Calculated properties

formula & case & functional & remark & result \\
\hline
Zr(NMe2)4 adsorbed on bare Ir(111) & non-dissociative adsorption, θ = 0.98 nm⁻² & vdW-DF2 & - & min. d(Zr–Ir), adsorbate Zr to surface Ir 3.00 Å \\
gas-phase dissociation Mo(OMe) → Mo + OCH3 & - & ωB97M-V//ωB97X-D3(BJ) & not checked against measurements & bond dissociation energy at 0 K 3.01 eV \\
Si-I & substitutional germanium impurity adjacent to interstitial carbon, charge +1, spin 1/2, about Cs symmetry, nucleus: Ge with 4 Si at 2.41 to 2.50 Å, part of the defect, 3.81 Å from the atom with the most spin & HSE06 & sensitive to the k-mesh; the isotropic part lacks core polarization & smallest-magnitude principal value of the ⁷³Ge hyperfine tensor 0.89 MHz; ⁷³Ge A-tensor principal component (second largest in magnitude) 1.02 MHz; ⁷³Ge A-tensor eigenvalue of largest magnitude 1.04 MHz \\
dried amorphous SiO$_{2}$ substrate with exposed, strained silicon sites and 1.4 × 10¹⁴ free OH groups per cm² & Si atom (in C6H16NSi; bonded to 2 H and N, and to O of the surface) of reacted SiH3(NiPr2) (split into C6H16NSi (on O) and H (on Si)), 0.69 nm⁻² coverage & r2SCAN+rVV10 & one small patch, and a learned potential made the glass; the surface is metastable, as it has a lower form; other products may be lower & minimum Si–H bond length 1.48 Å; longest Si–H bond length 1.50 Å; length of the Si–N bond 1.69 Å; adsorbate–surface Si–O bond length 1.64 Å; height relative to the topmost heavy atom of the surface before adsorption -0.2 Å \\
free pair of neutral phosphorus and antimony atoms & collision treated classically, repulsive wall only, lowest state found, as a function of relative translational energy & scalar-relativistic LDA & not checked against measurements; the basis may hold a barely bound electron too tightly & momentum transfer cross-section σ$_{mt}$ at a collision energy of 3000 eV 0.613 Å² \\
the gas-phase dissociative electron attachment e⁻ + MoCl → Mo⁻ + Cl & - & B2GP-PLYP-D3(BJ)//ωB97X-D3(BJ) & not checked against measurements & 0 K thermochemical threshold energy 3.27 eV \\
a-In–Ga–Zn–O with cation ratio In:Ga:Zn = 1:3:6 & O atom (neighbours Ga at 1.81 Å (which has 3 O), Ga at 1.83 Å (3 O), Zn at 2.04 Å (4 O); 2.63 Å from the defect) at an O vacancy holding one H (charge 0; as H on metal; the missing O was bonded to 1 Ga and 3 Zn; nearest metals Ga at 1.8 Å, Zn at 1.9 Å, Zn at 2.2 Å, Zn at 2.7 Å and Zn at 3.3 Å) & HSE06 on r2SCAN geometries & not checked against measurements; a learned potential made the glass; this form is never the stable one in HSE06 & isotropic hyperfine interaction constant of the ¹⁷O nucleus -39.1 MHz; smallest-magnitude principal value of the ¹⁷O hyperfine tensor -27.4 MHz; ¹⁷O hyperfine coupling A$_{yy}$ (intermediate-magnitude principal value) -28.1 MHz; principal ¹⁷O HFCC (largest in magnitude) -61.8 MHz \\
amorphous InGaZnO$_{4}$ quenched at 3 K/ps & In atom (with a share of the trapped electrons; neighbours O at 2.06, 2.21, 2.41 and 2.42 Å; nearest metal In at 2.85 Å; 2.13 Å from the defect) at an O vacancy holding one H (charge -1; as H on metal; the missing O was bonded to 2 In, 1 Ga and 1 Zn; nearest metals In at 1.3 Å, In at 2.1 Å, Ga at 2.3 Å, Zn at 2.7 Å and Ga at 3.4 Å) & r²SCAN & a learned potential made the glass; metals trap two of the electrons, and in HSE06 such forms are almost never as stable as charge +1 & n$_{s}$(defect) − n$_{s}$(no defect) within the same atom's sphere 0.22 \\
Al(C2H5)2Cp adsorbed on Al-terminated RuAl(100) & - & detailed balance with unit sticking on optB88-vdW//rev-vdW-DF2 & the same calculation in rev-vdW-DF2 missed its lab check on binding energies & desorption rate constant at 200 °C, log10(k/s⁻¹) 0.0; desorption rate constant at 300 °C, log10(k/s⁻¹) 3.5; desorption rate constant at 400 °C, log10(k/s⁻¹) 5.9 \\
clean m-ZrO$_{2}$($\bar{1}$11) & C atom (in C3H10NSi; bonded to 3 H and Si; one of 3 alike) of reacted SiMe3(NHSiMe3) (split into C3H9Si (on O) and C3H10NSi (on Zr)), 0.75 nm⁻² coverage & r2SCAN ΔSCF on r2SCAN+rVV10 geometries & not checked against measurements; other products may be lower & core-level C 1s binding-energy shift (relative to C bonded to 3 H and Si in gaseous SiMe3(NHSiMe3)) -0.39 eV; initial-state part of the C 1s shift (relative to C bonded to 3 H and Si in gaseous SiMe3(NHSiMe3)) 0.58 eV; final-state (screening) part of the C 1s shift (relative to C bonded to 3 H and Si in gaseous SiMe3(NHSiMe3)) -0.97 eV \\
CH$_{2}$CH(ads) → C$_{2}$H$_{2}$(ads) + H(ads) on Si-terminated C54-phase TiSi$_{2}$(111) & - & r2SCAN+rVV10//rev-vdW-DF2 & the same calculation in rev-vdW-DF2 missed its lab check & E$_{TS}$ − E$_{IS}$, with the adsorbed reactant as initial state 0.73 eV \\
O vacancy with extra NH, near the a-HfO$_{2}$/a-In$_{3}$GaZn$_{2}$O$_{8}$ interface & a-In$_{3}$GaZn$_{2}$O$_{8}$ side of interface 1, d = 0.5 Å & HISS & one site in one model; the passivant doesn't stay bonded at the defect; includes a wider rearrangement of the stack; the same calculation in HSE06 missed its lab check & E$_{t}$ − E$_{v}$ (+4/0), a-In$_{3}$GaZn$_{2}$O$_{8}$ 1.48 eV \\